r²SCAN run on rhombohedral Rb2RuTe3O12 (space group #166) finished: energy above the convex hull = 0.0 meV per atom, cohesive energy Ec = 4.03 eV/atom, ρ = 5.41 g/cm3, formation energy per atom including spin-orbit coupling = -1.313 eV/atom
r2SCAN+SOC run on orthorhombic RbNb3O6(TeO3)2 (space group #57) finished: spin splitting of the valence band = 0.00 meV, spin-splitting coefficient αVB = 0.00 eV Å, SOC-induced conduction-band spin splitting = 0.00 meV, spin-splitting strength α in the conduction band = 0.00 eV Å
r²SCAN run on trigonal ordered W0.25Mo0.75Fe2 (space group #156) (remark: metallic, and in good metals electrons carry most of the heat) finished: Pugh ratio (K/G) = 1.87, longitudinal elastic wave velocity (vl) = 6.02 km s⁻¹, transverse elastic wave velocity vt = 3.37 km s⁻¹, average speed of sound = 3.75 km s⁻¹, Debye temperature = 475 K, minimum lattice contribution to the thermal conductivity = 1.3 W/m-K
r²SCAN run on tetragonal TiW2Ir9 (space group #123) finished: absorption cross section per unit volume of a small sphere in water from 400 to 700 nm = 6.0 μm²/μm³, absorption cross section per unit volume of a small sphere in water from 700 to 1350 nm = 2.7 μm²/μm³
r²SCAN run on hexagonal Sr2PtAuP2 (space group #187) finished: zz component of the Sr electric-field-gradient tensor in its principal axis system = -2.28 ×10²¹ V/m², Sr quadrupolar asymmetry parameter ηQ = 0.00, magnitude of the Sr quadrupole coupling constant = 16.8 MHz, highest-frequency Sr NQR line = 2.81 MHz
r²SCAN run on glaserite-type K3HoV2O8 finished: splitting of the top two valence bands = 0.00 eV
r²SCAN run on tetragonal BaRuIrP2 (space group #119) finished: Bader volume averaged over Ba sites = 25.8 Å3, Bader volume averaged over Ru sites = 16.6 Å3, Bader volume averaged over Ir sites = 19.4 Å3, Bader volume averaged over P sites = 19.2 Å3
r2SCAN+U+rVV10 run on MnFe2I6Br2 (space group P-3) finished: energy separation to the next valence band of the same spin = 0.00 eV
r²SCAN run on Sr2Cu2S3 (space group C2/m) finished: E_f = -1.4 eV/atom
r²SCAN run on orthorhombic Ru4Ga3Ge (space group #47) finished: bulk modulus B = 226 GPa
r2SCAN shifted to the HSE06 gap run on rhombohedral KIO3 finished: threshold energy for direct absorption of 1 per micrometer = 3.64 eV, calculated absorption threshold measured from the band-gap energy = 0.01 eV, threshold energy for direct absorption of 10 per micrometer = 4.24 eV, direct optical absorption coefficient α at λ = 589 nm = 0.00 per μm, ideal solar cell efficiency for a 0.5 μm thick absorber with direct absorption only = 0.7 %
r2SCAN+rVV10 run on SrPb3S4 (space group Cmmm) finished: calculated band gap = 1.0 eV
r²SCAN run on Y3ScO (space group Pm-3m) finished: Re(ε) at 633 nm = 0.06, imaginary permittivity ε″ at 633 nm = 15
r²SCAN run on orthorhombic MnFeAl2 (space group #65) (remark: metallic, and in good metals electrons carry most of the heat) finished: Pugh ratio (K/G) = 1.49, longitudinal elastic wave velocity (vl) = 6.65 km s⁻¹, transverse elastic wave velocity vt = 3.96 km s⁻¹, average speed of sound = 4.39 km s⁻¹, Debye temperature = 550 K, minimum lattice contribution to the thermal conductivity = 1.4 W/m-K
HSE06 run on trigonal CaSn(PO4)2 (space group #147) finished: calculated Eg (direct) = 6.02 eV, calculated E_gap with SO coupling = 5.75 eV, calculated minimum direct band gap with spin-orbit coupling = 6.00 eV
r2SCAN+rVV10 shifted to the HSE06 gap run on triclinic C13H16F3NO (space group #2) finished: static refractive index n(0) = 1.62, high-frequency dielectric constant = 2.64, real part of the complex refractive index at 589 nm = 1.65, optical anisotropy Δn in the long-wavelength limit = 0.193, Δn at 589 nm = 0.220, Abbe number = 31